1. interstitial H in amorphous In2O3 (in cells of 150 atoms), site average: HISS + transition-state theory with r2SCAN prefactors (remark: a learned potential made the glass; not checked against measurements) log10 proton hopping rate [s⁻¹], lowest-E<sub>a</sub> jump to a neighboring O, charge +1, 100 °C 2.9, log10 proton hopping rate [s⁻¹], lowest-E<sub>a</sub> jump to a neighboring O, charge +1, 250 °C 5.8, log10 proton hopping rate [s⁻¹], lowest-E<sub>a</sub> jump to a neighboring O, charge +1, 400 °C 7.4
2. Bi_5 on clean MgO(100), most stable cluster geometry obtained, surface reaction not included: rev-vdW-DF2 (remark: the same calculation in r2SCAN+rVV10 missed its lab check) binding energy per atom relative to isolated adatoms (positive = bound) 1.74 eV, adatom detachment energy (one atom, final state an isolated adatom) 1.21 eV, mean adsorption energy per atom relative to free atoms (positive = exothermic) 2.27 eV, E<sub>frag</sub> (3 + 2 atoms, fragments adsorbed) 1.73 eV
3. β-Si3N4 (P63/m), Tc on Si's site, charge +2, spin 1/2, about Cs symmetry, nucleus: Si with 4 N at 1.71 to 1.78 Å, 3.05 Å from the atom with the most spin: HSE spin-up minus spin-down electron count in the atom's Voronoi cell 0.010 electrons, net s-electron spin within the atom's projector augmented-wave sphere 0.003 electrons, site-projected net spin of p character (PAW sphere) 0.006 electrons, integrated d spin density inside the atomic PAW sphere 0.002 electrons
4. a regular Si-Si bond with added 2 F near the interface of SiO2 on relaxed Si0.25Ge0.75(001), 0.7 Å into the Si0.25Ge0.75 from interface 2: HISS (remark: one site in one model; shallow levels aren't counted) stable charge state q for E<sub>F</sub> anywhere in the Si<sub>0.25</sub>Ge<sub>0.75</sub> band gap 0.00 e
5. 4H-SiC, defect pair of a C antisite on the Si site and a S dopant on a C site, 4H polytype, charge +1, spin 1/2, on the hexagonal site of C and the quasi-cubic site of Si, about Cs symmetry, nucleus: Si with 4 C at 1.87 to 1.90 Å, 2.63 Å from the atom with the most spin: PBEsol on HSE06 geometries spin-up minus spin-down electron count in the atom's Voronoi cell 0.030 electrons
6. baddeleyite (ZrO<sub>2</sub>), defect pair of a Cl dopant on an O site and a Sr dopant on a Zr site, most stable geometry for each charge state: r²SCAN (remark: the supercell may bias an open shell's anisotropy; unreliable, as a carrier is only weakly bound; not checked against measurements) dE_f/dε_∥ ((001) biaxial strain, tension positive, charge state -2, E<sub>F</sub> = E<sub>VBM</sub>) -514 meV/%, strain derivative of the defect formation energy under uniaxial tension along [100], charge state -2, Fermi level at the VBM -156 meV/%
7. amorphous Ga-Zn oxide (Ga:Zn = 1:5), O atom (bonded to 1 Ga and 3 Zn; 2.46 Å from the defect) at interstitial H (charge -1; as H on metal; nearest metals Zn at 1.6 Å, Ga at 1.7 Å, Ga at 3.1 Å, Zn at 3.2 Å and Zn at 3.4 Å): r²SCAN (remark: such values missed their lab check; a learned potential made the glass; usually not the lowest form at this charge) ¹⁷O C_Q -2.28 MHz, EFG asymmetry parameter η 0.64
8. Ni<sub>2</sub>Si (#62), V_Si–He complex, nearest neighbors of He: 10 Ni: PBEsol on rescaled r2SCAN geometries (remark: not checked against measurements) binding energy E<sub>b</sub> between the vacancy and the He interstitial (zero-point vibrations omitted, positive if binding is favourable) 2.67 eV, E<sub>b</sub>(He–vacancy) for interstitial He (positive = bound, incl. r²SCAN ZPE) 2.71 eV